Calculated properties

Q: What does r²SCAN+rVV10 give for Cs2Zn5(HPO4)6·4H2O (space group P-1)?
A: The volume is 11.9 Å³/atom.

Q: What does DFT-r2SCAN give for NbTaC (space group C2/m)?
A: The nearest neighbours (Ta–C) is 2.18 Å and the nearest neighbours (Nb–C) is 2.20 Å.

Task: estimate the DFT-r2SCAN result for AgRh5Y6 (space group Immm).
Answer: volume 20.5 Å³/atom

Task: estimate the DFT-HSE06 result for CuLaSe2 (space group P2_1/c).
Answer: computed least direct gap 1.72 eV and computed band gap with spin-orbit coupling 1.69 eV

Task: estimate the DFT-r2SCAN result for TlZnLa (space group P6_3/mmc).
Answer: resistivity times mean free path along worst axis 47.1 ×10⁻¹⁶ Ω m² and spin polarisation of current -2 %

Q: What does r²SCAN+U give for RhNiSr2O6 (space group Fm-3m)?
A: The net magnetic moment is 0.00 μB/atom.

Q: What does DFT-r2SCAN give for PbAuCe (space group P6_3/mmc)?
A: The largest spin moment within a sphere is 1.13 μB.

Task: estimate the DFT-r2SCAN result for Ga7ZnCa2 (space group P-4m2).
Answer: nearest neighbours (Ga–Ga) 2.45 Å, nearest neighbours (Zn–Ga) 2.57 Å and nearest neighbours (Ca–Ga) 3.24 Å